Simulation summary

| crystal | space group | case | functional | remark | result |
|---|---|---|---|---|---|
| tetragonal NbSiSb | P4/nmm | hole-type charge carriers | HSE06 + spin-orbit coupling | - | Seebeck coefficient α for a doping density of 1e+20/cm³ at 300 K -8 μV/K; Seebeck coefficient α for a doping density of 1e+21/cm³ at 300 K 2 μV/K |
| hexagonal WNiP₂ | P6₃/mmc | conduction-band electrons | HSE06 + spin-orbit coupling | - | Seebeck coefficient α for a doping density of 1e+18/cm³ at 300 K -2 μV/K; Seebeck coefficient α for a doping density of 1e+19/cm³ at 300 K -2 μV/K; Seebeck coefficient α for a doping density of 1e+20/cm³ at 300 K -2 μV/K; Seebeck coefficient α for a doping density of 1e+21/cm³ at 300 K -2 μV/K |
| tetragonal LaSe₂ | P4/nmm | hole-type charge carriers | r²SCAN + spin-orbit coupling | The undoped crystal's own electrons and holes change the coefficient by 10 μV/K or more up to 10²⁰ per cm³ at 300 K, up to 10²¹ at 600 K and up to 10²¹ at 900 K, and the second set's often at heavier doping and lower temperature too. Those values hang on the overlap, and on giving electrons and holes the same relaxation time. r2SCAN can close a real gap | Seebeck coefficient α for a doping density of 1e+21/cm³ at 300 K 0 μV/K |
| LaBiO4 | C2/c | holes | HSE06 + spin-orbit coupling | - | Seebeck coefficient α for a doping density of 1e+18/cm³ at 300 K 726 μV/K; Seebeck coefficient α for a doping density of 1e+19/cm³ at 300 K 528 μV/K; Seebeck coefficient α for a doping density of 1e+20/cm³ at 300 K 332 μV/K; Seebeck coefficient α for a doping density of 1e+21/cm³ at 300 K 154 μV/K |
| tetragonal KCuO | I4/mmm | hole-type charge carriers | HSE06 + spin-orbit coupling | - | Seebeck coefficient α for a doping density of 1e+18/cm³ at 300 K 652 μV/K; Seebeck coefficient α for a doping density of 1e+19/cm³ at 300 K 455 μV/K; Seebeck coefficient α for a doping density of 1e+20/cm³ at 300 K 273 μV/K; Seebeck coefficient α for a doping density of 1e+21/cm³ at 300 K 142 μV/K |
| hexagonal ZnO | P6₃mc | hole-type charge carriers | HSE06 + spin-orbit coupling | - | Seebeck coefficient α for a doping density of 1e+18/cm³ at 300 K 647 μV/K; Seebeck coefficient α for a doping density of 1e+19/cm³ at 300 K 449 μV/K; Seebeck coefficient α for a doping density of 1e+20/cm³ at 300 K 257 μV/K; Seebeck coefficient α for a doping density of 1e+21/cm³ at 300 K 100 μV/K |
| monoclinic Nd₂O₂(O₂) | C2/m | hole-type charge carriers | DFT-HSE06 | - | Seebeck coefficient α for a doping density of 1e+18/cm³ at 300 K 634 μV/K; Seebeck coefficient α for a doping density of 1e+19/cm³ at 300 K 437 μV/K; Seebeck coefficient α for a doping density of 1e+20/cm³ at 300 K 246 μV/K; Seebeck coefficient α for a doping density of 1e+21/cm³ at 300 K 105 μV/K |
| hexagonal BeS | P6₃mc | hole-type charge carriers | r²SCAN + spin-orbit coupling | - | Seebeck coefficient α for a doping density of 1e+18/cm³ at 300 K 533 μV/K; Seebeck coefficient α for a doping density of 1e+19/cm³ at 300 K 338 μV/K; Seebeck coefficient α for a doping density of 1e+20/cm³ at 300 K 171 μV/K; Seebeck coefficient α for a doping density of 1e+21/cm³ at 300 K 72 μV/K |